A palladium substitutional on zinc (Pd_Zn) in ecandrewsite (zinc metatitanate) (1 in 8) was studied in r²SCAN+D3(BJ), where its net spin moment of the cell equals 2 μB and its largest spin moment on one atom equals 1.288 μB.
Within HLE17, TbH2O2Cl [P2_1/m] (remark: not the ground state) is found to have a magnetic moment of 1.0 μB per atom.
Within PBEsol+D3(BJ), a neutral Ga vacancy in GaAl3As2P2 [Pm] (32-atom cell) (remark: doubtful: the moment doesn't fit the electron count, so bands are partly filled on this k-mesh) is found to have a net spin moment of the cell of 1.886 μB and a largest spin moment on one atom of 0.329 μB.
The (010) surface of CoAu5In4 [Cm] (8.8 Å film) was studied in HSE06, where its calculated band gap equals 0.0 eV.
Within vdW-DF, NbW2S3Te2Se [Cm] (remark: doubtful: it includes the strain energy of another functional's geometry) is found to have a formation energy of -0.6 eV per atom.
LaAlS3 [R-3c] was studied in PBEsol (remark: doubtful: the cell and its end members may not have kept one structure), where its energy of mixing from La2S3 and Al2S3 in the R-3c structure equals 3.723 meV/atom.
The (010) surface of K3LaF6 [C2/m] (13.3 Å film) was studied in HISS+SOC (remark: doubtful: it includes the strain energy of another functional's geometry), where its surface energy equals 0.2 J/m².
The (11-20) surface of MgPb3SnS5 [R3m] (8.1 Å film) was studied in HSEsol (remark: doubtful: the cells may differ in a second way, such as a distortion that only some of them made, so their differences needn't come from the stated change), where its electron affinity equals 3.0 eV.
Within PBEsol, niggliite (PtSn) is found to have a density of states within about 0.4 eV of the Fermi level of 0.377 states/eV per atom.
Within PBEsol, the (001) surface of B20 manganese monosilicide [P2_13] (6.7 Å film) is found to have a density of states within about 0.2 eV of the Fermi level of 0.603 states/eV per atom, a spin polarisation near the Fermi level of -38.19 % and a largest spin moment on one atom of 2.699 μB.
The (10-10) surface of MgAgCl3 [P-31m] (22.7 Å film) was studied in LDA, where its electron affinity equals 4.4 eV.
N substituting for O (site 6 of 6) in MnI2O6 [P21] (4.17% N) was studied in HSE06 (remark: not the ground state; doubtful), where its calculated widest gap near the Fermi level equals 1.791 eV.
Within r²SCAN, Bi substituting for Ca in CaLaCuSSe2 [Cmcm] (1 in 6) is found to have a lattice constant a of 4.078 Å, a lattice constant b of 13.01 Å, a lattice constant c of 10.95 Å, a mean distance from the doped site to its 6 nearest neighbours of 3.011 Å and a change in volume per atom of 0.805 %.
Within r²SCAN, Co2CuAgAl4 [C222] is found to have a bulk modulus of 156 GPa.
A mercury substitutional on zinc (Hg_Zn) in ordered SrMg0.8Zn0.2 [P4/mmm] (1 in 4) was studied in PET-OMat-S (machine-learned potential), where its substitution energy equals -0.7 eV.
A neutral sulfur self-interstitial (S_i) in Sc5PS4 [Immm] (30-atom cell) was studied in PBEsol, where its density of states within about 0.4 eV of the Fermi level equals 0.427 states/eV per atom.
The (100) surface of TaNbWSi6 [Fmm2] (4.6 Å film) was studied in PBEsol, where its density of states within about 0.2 eV of the Fermi level equals 0.637 states/eV per atom.
A tungsten substitutional on palladium (W_Pd) in TaPd [P4/nmm] (25% W) was studied in r²SCAN+SOC, where its density of states within about 0.4 eV of the Fermi level equals 0.689 states/eV per atom.
Within HSE06, the (010) surface of Sn2GeSi [Ama2] (12.1 Å film, hydrogen-capped) is found to have an electron affinity of 3.9 eV.
Y substituting for Lu in NaLuRuH6 [F-43m] (1 in 4) was studied in PBEsol, where its calculated widest gap near the Fermi level equals 2.511 eV and its calculated gap between filled and empty levels equals 2.511 eV.
Within LDA, a bismuth substitutional on titanium (Bi_Ti) (next to 3 C and 1 N) in Ti8C3N2 [C2/m] (1 in 16) (remark: doubtful: it includes the strain energy of another functional's geometry) is found to have a substitution energy of 6.2 eV.
A neutral O vacancy (site 2 of 6) in In2GaAlO6 [P1] (30-atom cell) was studied in PBE0@PBE, where its calculated widest gap near the Fermi level equals 3.163 eV and its calculated gap between filled and empty levels equals 3.163 eV.
Mg3Au12In [P4/mmm] was studied in r²SCAN, where its lattice constant a equals 4.099 Å and its lattice constant c equals 16.73 Å.
Within PBEsol, a (0001) film of Ag3Ga2 (about 11 Å thick, with Sn for the outermost Ga) (remark: doubtful: the cells may differ in a second way, such as a distortion that only some of them made, so their differences needn't come from the stated change) is found to have a density of states within about 0.2 eV of the Fermi level of 0.362 states/eV per atom.